Simulation summary

crystal	system	functional	remark	mean Ru-N bond length between added atoms and substrate [Å]	mean Ru-Ti bond length between added atoms and substrate [Å]
thin melt-quenched TiN film on hcp Ru(10-11)	layer areal density 44 atoms nm⁻², mean over 2 realizations, cleaved with the outermost plane 0.34 Å above the second, in-plane cell area 105 Å²	DFT (r2SCAN)	a learned potential made the layer	2.13	2.90